Simulation summary

Crystal & Space group & Method & Remark & Result \\
\hline
B2Co3Hf(11-21) surface & P6/mmm & RPBE & on (11−21), next to B, Co and Hf & barrier to splitting adsorbed N2 in RPBE 0.20 eV; energy of N2's fragments side by side in RPBE -1.63 eV \\
B2Ta2Tc(001) surface & Pmmn & RPBE & on (001), next to Tc & barrier to splitting adsorbed N2 in RPBE 1.06 eV; transition-state energy for splitting N2 in RPBE -0.10 eV; energy of N2's fragments side by side in RPBE -1.16 eV \\
GaTe2Y3(131) surface & C2/m & RPBE & on (131), next to Ga and Y & barrier to splitting adsorbed N2 in RPBE 1.12 eV \\
Bi2Ru8ScZr5(110) surface & P4/mmm & RPBE & on the ZrRu side of (110), next to Ru and Zr & barrier to splitting adsorbed N2 in RPBE 1.02 eV; energy of N2's fragments side by side in RPBE -2.32 eV \\
Bi3La5(0001) surface & P63/mcm & RPBE & on (0001), next to La & barrier to splitting adsorbed N2 in RPBE 0.55 eV \\